DFT results

the reaction cyclo[CH2CH2CH2CH2CHCH]* → cyclo[CH2CH2CH2CHCHCH]* + H* on Si/Ti-terminated C54-TiSi2(131) (axes a < b < c) | harmonic transition-state theory on r2SCAN+rVV10//rev-vdW-DF2 (remark: the same calculation in rev-vdW-DF2 missed its lab check on barriers) | lg(k_fwd/s⁻¹) at 200 °C 9.3 | lg(k_fwd/s⁻¹) at 300 °C 10.0 | lg(k_fwd/s⁻¹) at 400 °C 10.5 | log10 kb (s⁻¹ per site, unit coverages) at 300 °C 9.7 | log10 of the reactive sticking probability at 300 °C 0.0
magnesium aluminate spinel in #227, substitutional yttrium impurity at the magnesium site (YMg) | r2SCAN with HSE06 band edges + a polaron self-interaction correction (remark: less sure for a partly filled d or f shell; the host's gap may be too narrow; this method missed its lab check) | (+/0) CTL above the VBM 6.86 eV | (+/0) CTL below the CBM 0.32 eV
a-InGaZnO4 (6.9 OH/nm²), band of the O-H stretch of OH bonded to two Zn (one mode per cell) at the reacting site before the step O-H* + O-ZnEt* → (O)2Zn* + C2H6 (earlier: ZnEt2 binds at O-H and loses Et as C2H6), cell area 1.2 nm² | rev-vdW-DF2 (remark: such values missed their lab check in r2SCAN+rVV10; one small patch, and a learned potential made the glass) | wave number (harmonic) 3517 cm-1
aqueous SiF3-OSiH3 + OH⁻ reaction (Si–O cleavage, SiO2 cluster model), microsolvated by 6 extra waters, 1 mol/L etchant, associative route | r2SCAN-D4/SMD//B3LYP-D4 (remark: this method missed its lab check) | relative Gibbs energy of transition state 5 (Si–O scission, 25 °C, separated reactants = 0) -31.8 kJ mol⁻¹ | Gibbs free energy of the product complex relative to the separated reactants at 25 °C -63.1 kJ mol⁻¹
amorphous gallium zinc oxide with an atomic Ga:Zn ratio of 5:1, Ga atom (bonded to 6 O at 1.89 to 2.19 Å) (the lower in coupling of 2 such), undefected host, quenched structure no. 6 | r2SCAN with semicore states (remark: such values missed their lab check; a learned potential made the glass) | ⁷¹Ga quadrupole coupling constant (C_Q) -20.7 MHz
CH3O on Ru(10-15) with 8.9 preadsorbed O atoms per nm², surface cell area 1.35 nm² | rev-vdW-DF2 (remark: the layer rearranges into a higher form than its reference, and a lower one may exist; the search may have missed a lower arrangement of the layer) | q_Bader(ads) -0.34 e | adsorption-induced work function change -0.41 eV | highest unscaled harmonic adsorbate frequency ω_max 3030 cm-1
bare GaN(10-10) surface, ordered monolayer of the carboxylic acid C19H38O2 (R-COOH → RCOO* + H*, R = octadecyl, H* on a surface anion), 3.04 molecules/nm², 1 per cell | rev-vdW-DF2 (remark: this kind of calculation missed its lab check) | SAM thickness (uncoated surface's top atom to molecules' top atom, H atoms excluded) 14.7 Å
Bi segregant at the Σ11 (332)[1-10] STGB in fcc Cu, Cu substitutional site, 1.1 Å off the boundary plane, 1 solute/1.20 nm² | DFT-r2SCAN (remark: this method missed its lab check) | energy of the segregated solute minus that of the solute on a substitutional site in bulk Cu -0.81 eV
bare hexagonal La2O3(0001), etch step COF2(g) → COF (on 1 La and 1 O) + F (on 3 La), with the surface's La-O formed (COF2 breaking its C-F bond), 1.20 nm² surface cell | r2SCAN+rVV10 | highest occupied level of the slab relative to the vacuum level before reaction -5.80 eV | slab LUMO energy vs. vacuum before the reaction step -1.34 eV | change in outward dipole moment per cell from the initial surface to the adsorbed products -0.33 e Å
the reaction WOF4* → WOF3* + F* on Si-terminated tetragonal WSi2(112) precovered with 14.5 F per nm², 1.24 nm² cell | r2SCAN+rVV10//rev-vdW-DF2 (remark: the same calculation in rev-vdW-DF2 missed its lab check on clean surfaces' barriers; the layer has a lower arrangement that the search missed; the surface itself rearranges; the layer rearranges into a higher form than its reference, and a lower one may exist; may include a further rebuilding of the surface; it binds differently on the clean surface; the clean surface's value is doubtful) | ΔETS relative to the clean surface (gas-phase reference for both) 2.18 eV
reactant complex of the gas-phase abstraction Ir(acac)(cod) + CH3 → Ir(CH3C(O)CHC(CH2)O)(cod) + CH4, doublet; acac: acetylacetonate, cod: 1,5-cyclooctadiene | ωB97X-D3(BJ) | molar entropy at 298 K and 1 bar referenced to the isolated reactants -148.3 J/(mol K) | additional inter-reactant Ir–C bond distance 2.15 Å | Mayer bond order (MBO) of the additional Ir–C bond linking the reactants 0.91 | Hirshfeld charge of the first reactant fragment 0.15 e | Nα − Nβ on the first reactant fragment 0.79
α-quartz silica in #154, tin–zirconium defect pair (SnSi–ZrSi), most stable geometry for each charge state | DFT-r2SCAN (remark: the supercell may bias an open shell's anisotropy; not checked against measurements) | change in formation energy per unit tensile biaxial strain in the (001) plane for charge state +1 with the Fermi level at the valence band maximum -63 meV/% | dE_f/dε for uniaxial stress ∥ [100] (ε > 0 in tension, q = +1, EF = E_VBM, min. over orientations) -54 meV/% | maximum strain derivative of the defect formation energy over orientations, uniaxial tension along [100], charge state +1, Fermi level at the VBM 24 meV/%